Calculated properties

amorphous TiO2 with 4.1 OH per nm², aniline adsorbed, 1.46 nm² cell; transition-state theory on r²SCAN+rVV10 (remark: not checked against measurements; one patch of a glass that a learned potential made); Arrhenius activation energy of molecular desorption (250 °C): 1.17 eV; log10 of the prefactor of molecular desorption in s⁻¹ (250 °C): 17.9; log10 of the rate constant of molecular desorption in s⁻¹ (150 °C): 3.9; log10 of the rate constant of molecular desorption in s⁻¹ (250 °C): 6.6; log10 of the rate constant of molecular desorption in s⁻¹ (350 °C): 8.4; log10 of the rate constant of molecular desorption in s⁻¹ (450 °C): 9.7
pristine Ru(0001), bis(dimethylamino)dimethylsilane adsorbed, 1.01 nm² cell; transition-state theory on optB88-vdW//r²SCAN+rVV10 (remark: not checked against measurements); Arrhenius activation energy of molecular desorption (250 °C): 1.61 eV; log10 of the rate constant of molecular desorption in s⁻¹ (150 °C): 1.4; log10 of the rate constant of molecular desorption in s⁻¹ (250 °C): 5.0; log10 of the rate constant of molecular desorption in s⁻¹ (350 °C): 7.5; log10 of the rate constant of molecular desorption in s⁻¹ (450 °C): 9.3
pristine W(110), tricarbonyl(trimethylenemethane)ruthenium adsorbed on a full inhibitor layer of aniline (bound by aniline → C6H6N* + ½ H2; 2.0 per nm²), 1.48 nm² cell; transition-state theory on r²SCAN+rVV10 (remark: not checked against measurements; the adsorbed molecule has taken so much charge that it has all but reacted; with estimated vibrations); Arrhenius activation energy of molecular desorption (250 °C): 5.20 eV; log10 of the prefactor of molecular desorption in s⁻¹ (250 °C): 20.3; log10 of the rate constant of molecular desorption in s⁻¹ (150 °C): -41.6; log10 of the rate constant of molecular desorption in s⁻¹ (250 °C): -29.8; log10 of the rate constant of molecular desorption in s⁻¹ (350 °C): -21.7
methylated amorphous SiO2 (a model of SiOCH), with 2.8 Si-CH3 and 1.4 OH per nm², methoxytrimethylsilane adsorbed, 1.45 nm² cell; transition-state theory on HSE06-D3(BJ)//r²SCAN+rVV10 (remark: not checked against measurements; one patch of a glass that a learned potential made; the slab may have a lower form); Arrhenius activation energy of molecular desorption (250 °C): 0.87 eV; log10 of the rate constant of molecular desorption in s⁻¹ (150 °C): 7.8; log10 of the rate constant of molecular desorption in s⁻¹ (250 °C): 9.8; log10 of the rate constant of molecular desorption in s⁻¹ (350 °C): 11.2; log10 of the rate constant of molecular desorption in s⁻¹ (450 °C): 12.1